r2SCAN meta-GGA gives triclinic Ca<sub>18</sub>CrS<sub>19</sub> (space group P-1) a density of 2.65 g/cm³, an energy above competing phases of 22 meV/atom and a cohesive energy of 4.91 eV/atom.